compound & case & theory & remark & result \\
\hline
reaction of [Sn(H$_{2}$O)$_{5}$]²⁺ with C$_{6}$H$_{4}$N$_{3}$⁻ in water to give [Sn(C$_{6}$H$_{5}$N$_{3}$)(OH)(H$_{2}$O)$_{2}$]⁺ and 2 H$_{2}$O & ligand, in any protonation state: benzotriazole & ωB97M-V/SMD//B3LYP-D4 with 12 explicit outer waters & this method missed its lab check; the method's mean absolute error on like measurements is 1.8 log units & common logarithm of the equilibrium binding constant at 25 °C 2.8; standard Gibbs free energy of reaction at 25 °C -15.7 kJ/mol \\
the aqueous equilibrium [Co(H2O)6]²⁺ + CH2N5⁻ ⇌ [Co(CH2N5)(H2O)5]⁺ + H2O & ligand, in any protonation state: 5-aminotetrazolate & ωB97M-V/SMD//B3LYP-D4 with 12 explicit outer waters & this method missed its lab check; the method's mean absolute error on like measurements is 1.8 log units & common logarithm of the equilibrium binding constant at 25 °C 6.2; standard Gibbs free energy of reaction at 25 °C -35.5 kJ/mol \\
ligand exchange [Al(H$_{2}$O)$_{6}$]³⁺ + F⁻ → [AlF(H$_{2}$O)$_{5}$]²⁺ + H$_{2}$O in water & - & DLPNO-CCSD(T)/CBS//B3LYP-D4 plus ωB97M-V/SMD solvation with no outer waters & the same calculation in ωB97M-V/SMD missed its lab check; the method's mean absolute error on like measurements is 9.5 log units & common logarithm of the equilibrium binding constant at 25 °C 27.6 \\
solution-phase equilibrium C$_{2}$H$_{3}$N$_{3}$ + [Cd(H$_{2}$O)$_{7}$]²⁺ ⇌ [Cd(C$_{2}$H$_{3}$N$_{3}$)(H$_{2}$O)$_{5}$]²⁺ + 2 H$_{2}$O (solvent: water) & ligand, in any protonation state: 1,2,4-triazole & r²SCAN-D4/SMD//B3LYP-D4 with 12 explicit outer waters & the same calculation in ωB97M-V/SMD missed its lab check; the method's mean absolute error on like measurements is 1.9 log units & common logarithm of the equilibrium binding constant at 25 °C 3.7 \\
[Cr(H$_{2}$O)$_{6}$]^3+ + SO$_{4}$^2- = [Cr(SO$_{4}$)(H$_{2}$O)$_{5}$]^+ + H$_{2}$O (aqueous) & ligand, in any protonation state: sulfate & r²SCAN-D4/SMD//B3LYP-D4 with 12 explicit outer waters & the same calculation in ωB97M-V/SMD missed its lab check; the method's mean absolute error on like measurements is 1.9 log units; a structure keeps a stray imaginary mode & common logarithm of the equilibrium binding constant at 25 °C 7.0 \\
binding of C$_{2}$H$_{8}$N$_{2}$ to [Co(H$_{2}$O)$_{6}$]³⁺ in water to give [Co(C$_{2}$H$_{8}$N$_{2}$)(H$_{2}$O)$_{4}$]³⁺ and 2 H$_{2}$O & ligand, in any protonation state: ethylenediamine & LC-ωPBE-D3(BJ)/SMD//B3LYP-D4 with no outer waters & the same calculation in ωB97M-V/SMD missed its lab check; the method's mean absolute error on like measurements is 8.8 log units & common logarithm of the equilibrium binding constant at 25 °C 32.6 \\
the aqueous equilibrium [Zn(H2O)6]²⁺ + C2H6O7P2²⁻ ⇌ [Zn(C2H6O7P2)(H2O)4] + 2 H2O & ligand, in any protonation state: 1-hydroxyethane-1,1-diphosphonate & ωB97M-V/SMD//B3LYP-D4 with no outer waters & this method missed its lab check; the method's mean absolute error on like measurements is 8.1 log units & common logarithm of the equilibrium binding constant at 25 °C 12.1; standard Gibbs free energy of reaction at 25 °C -69.2 kJ/mol \\
the aqueous equilibrium [VO(H2O)5]²⁺ + Cl⁻ ⇌ [VOCl(H2O)4]⁺ + H2O & - & ωB97M-V/C-PCM//B3LYP-D4 with no outer waters & the same calculation in ωB97M-V/SMD missed its lab check & common logarithm of the equilibrium binding constant at 25 °C 10.0 \\